{"compound": "CaPt2AlGa", "space_group": "P4/nmm", "system": "on the lattice of CaPt2AlSi", "method": "MS-B86bl", "calculated band gap [eV]": 0.00}
{"compound": "RbBrCl2", "space_group": "R-3m", "system": "-2% biaxial strain in the (0001) plane", "method": "evGW@r2SCAN", "calculated band gap [eV]": 6.06}
{"compound": "HfNbSi4C6", "space_group": "Cm", "method": "HSE06", "calculated band gap [eV]": 0.00}
{"compound": "Cu2ZnGeS4", "space_group": "Ama2", "system": "ε_biax = +1.5% in the (100) plane", "method": "AM05", "calculated band gap [eV]": 0.00, "lab value": "unstrained Cu2ZnGeS4 (orthorhombic, Pmn21): band gap 2.1 eV"}
{"compound": "Li2CdSiS3Te", "space_group": "Cm", "method": "LDA+U", "calculated band gap [eV]": 1.48}
{"compound": "ZrNb2ReS8", "space_group": "P3m1", "method": "HSE06+D3(BJ)", "calculated band gap [eV]": 0.00}
{"compound": "Ag2ZnGa2S5", "space_group": "Cm", "system": "ε_biax = -0.5% in the (001) plane", "method": "TASK", "calculated band gap [eV]": 1.77}
{"compound": "MoSn3S6Se2", "space_group": "C2/m", "method": "MVS", "calculated band gap [eV]": 0.00}
{"compound": "C2N2S2Se", "space_group": "Pnma", "system": "+2.4% biaxial strain in the (001) plane", "method": "HSE06+D3(BJ)", "calculated band gap [eV]": 3.22}
{"compound": "K3SeF", "space_group": "Pm-3m", "method": "PBEsol+D3(BJ)", "calculated band gap [eV]": 2.55}
{"compound": "Ag2CuAl2", "space_group": "C2/m", "method": "AM05", "calculated band gap [eV]": 0.00}
{"compound": "YSc2P3", "space_group": "I4/mmm", "method": "HSE06", "calculated band gap [eV]": 0.00}
{"compound": "Ti6CrSb2", "space_group": "Amm2", "method": "PBEsol", "calculated band gap [eV]": 0.00}
{"compound": "Pt2GaSn", "space_group": "Fdd2", "method": "PBEsol", "calculated band gap [eV]": 0.00}
{"compound": "Sr2AgCd", "space_group": "P2_1/m", "method": "WC", "calculated band gap [eV]": 0.00}
{"compound": "Hg5Cu3", "space_group": "P4/mmm", "method": "r²SCAN", "calculated band gap [eV]": 0.00}
{"compound": "W2MoSe2Te4", "space_group": "P3m1", "method": "HSE06", "calculated band gap [eV]": 0.46}
{"compound": "C4H5N3O2", "space_group": "P1", "system": "under 3 GPa pressure", "method": "HSE12", "calculated band gap [eV]": 3.37}
{"compound": "SrFeRhAs2", "space_group": "F222", "system": "F222 order", "method": "HISS", "calculated band gap [eV]": 0.00}
{"compound": "V2Cr2C3", "space_group": "C2/m", "system": "ε_biax = +1% in the (001) plane", "method": "r²SCAN", "calculated band gap [eV]": 0.00}
{"compound": "Y2ZrIr3", "space_group": "P4/mmm", "system": "+1% biaxial strain in the (001) plane", "method": "LDA", "calculated band gap [eV]": 0.00}
{"compound": "K2AgCoCl6", "space_group": "P-3m1", "method": "PBEsol", "calculated band gap [eV]": 0.78}
{"compound": "zinc-blende AlAs", "space_group": "F-43m", "system": "-3% biaxial strain in the (001) plane", "method": "HSE06@PBE", "calculated band gap [eV]": 1.83, "lab value": "unstrained AlAs (F-43m): band gap 2.17 eV (298 K)"}
{"compound": "FeCo3Zn4", "space_group": "P4/mmm", "system": "ε_biax = -1.5% in the (001) plane", "method": "PBEsol", "calculated band gap [eV]": 0.00}